{"compound": "FeMo2", "space_group": "P-3m1", "system": "ordered, space group P-3m1, 50% unlike pairs", "method": "GGA-PBE", "remark": "doubtful: it includes the strain energy of another functional's geometry", "relative energy vs. the P-3m1 ordering with 67% heteroatomic pairs [meV atom⁻¹]": -17.59}